DFT results

Calculations on a $\mathrm{In_{Tl}}$ center in Y$_3$Tl (space group R$\bar{3}$m) (under +0.75% of biaxial strain in the (111) plane, 1 in 9) with SOGGA yield a substitutional energy of -0.26 eV. Calculations on a $\mathrm{Zn_{Ga}}$ center (site 2 of 3) in Y$_2$Pt$_3$PdGa$_4$ (space group C222) (1 in 12) with GGA-PBEsol yield a substitutional energy of 0.42 eV. Calculations on a $\mathrm{Ir_{Ga}}$ center in β-gallium(II) selenide (1 in 16) with rVV10 (remark: doubtful) yield a substitutional energy of 2.36 eV. Calculations on a $\mathrm{Si_{P}}$ center (site 5 of 6) in Ga$_4$P$_3$As (space group Pm) (1 in 12) with r²SCAN yield a substitutional energy of 1.92 eV. Calculations on a $\mathrm{I_{S}}$ center in LaCu$_2$Bi$_2$S$_2$O$_4$ (space group C2/m) (1 in 8) with rVV10 (remark: doubtful: it relaxed to a cell whose proportions differ from the given one's by over 8%) yield a substitutional energy of -0.60 eV. With PET-MAD-S 1.6 (machine-learned potential), we obtain for a $\mathrm{As_{Se}}$ center (site 6 of 6) in TiSnTaSe$_6$ (space group P3m1) (1 in 24) (remark: doubtful: it includes the strain energy of another functional's geometry) a substitutional energy of 1.08 eV. Calculations on Cd substituting for Al in RuAl2 (space group I4/mmm) (1 in 32) with HSE yield a substitutional energy of 2.39 eV. Calculations on a $\mathrm{Pb_{Ge}}$ center in beta-SrGeP$_2$O$_8$ (1 in 4) with optB86b-vdW (remark: doubtful: it includes the strain energy of another functional's geometry) yield a substitutional energy of 2.72 eV. Calculations on a $\mathrm{In_{Si}}$ center (site 4 of 9) in Ge$_5$Si$_9$C$_2$ (space group Pm) (1 in 18) with PET-OMAD-S (machine-learned potential) yield a substitutional energy of 1.41 eV. With HSE, we obtain for a $\mathrm{Fe_{Mn}}$ center in MnCo$_2$ (space group Fd$\bar{3}$m) (1 in 8) a substitutional energy of 0.14 eV. With HSE, we obtain for a $\mathrm{Cu_{Mg}}$ center in Mg$_2$CdZn$_2$Te$_5$ (space group I$\bar{4}$m2) (1 in 10) (remark: doubtful: it includes the strain energy of another functional's geometry) a substitutional energy of 2.69 eV. With r²SCAN, we obtain for a $\mathrm{N_{O}}$ center (next to 2 Ge and 1 Ti) in TiGeO$_4$ (space group Pmc2$_1$) (1 in 16) a substitutional energy of 4.83 eV. Calculations on Re substituting for Ti in Ti2Ag (space group I4/mmm) (1 in 18) with r²SCAN yield a substitutional energy of 0.74 eV. With r²SCAN, we obtain for a $\mathrm{Al_{Ge}}$ center (4-fold site) in CeIrGe$_3$ (space group I4mm) (1 in 15) (remark: doubtful) a substitutional energy of -0.44 eV. With r2SCAN+rVV10, we obtain for Zn substituting for Cu in Hf2CuAs4 (space group P-4m2) (1 in 4) (remark: doubtful: it includes the strain energy of another functional's geometry) a substitutional energy of 0.25 eV. With PET-MAD-S 1.6 (machine-learned potential), we obtain for a $\mathrm{Te_{Mo}}$ center in cubic perovskite BaMoO$_3$ (1 in 8) (remark: doubtful: the cell's symmetry or starting geometry may have kept it from a lower structure) a substitutional energy of 5.44 eV. With PET-OMat-S (machine-learned potential), we obtain for Na substituting for Si in Si (space group Ia-3) (1 in 64) a substitutional energy of 2.02 eV. With PET-MAD-S 1.6 (machine-learned potential), we obtain for a $\mathrm{Pd_{Cu}}$ center in CuAuSn (space group I4/mmm) (1 in 10) a substitutional energy of -0.68 eV. Calculations on a $\mathrm{Sn_{Nb}}$ center in fergusonite yttrium niobate (1 in 4) with GGA-PBEsol yield a substitutional energy of 6.32 eV. Calculations on a $\mathrm{In_{Ge}}$ center (6-fold site) in SrGe$_2$O$_5$ (space group C2/c) (1 in 8) with vdW-DF2 (remark: doubtful: it includes the strain energy of another functional's geometry) yield a substitutional energy of 1.15 eV. With GGA-PBEsol, we obtain for Ca substituting for La in La2RuNi3 (space group R-3m) (1 in 8) a substitutional energy of 0.62 eV. Calculations on a $\mathrm{Pd_{Mo}}$ center (6-fold site) in Mo$_3$B$_2$ (space group P4/mbm) (1 in 18) with optB88-vdW (remark: doubtful: it includes the strain energy of another functional's geometry) yield a substitutional energy of 1.74 eV. With BLYP, we obtain for a $\mathrm{Ir_{Si}}$ center in akimotoite (magnesium metasilicate) (space group R$\bar{3}$) (1 in 14) (remark: doubtful: it includes the strain energy of another functional's geometry) a substitutional energy of 6.35 eV. Calculations on Mn substituting for In in β-InSe (space group P63/mmc) (1 in 16) with rev-vdW-DF2 yield a substitutional energy of 1.16 eV.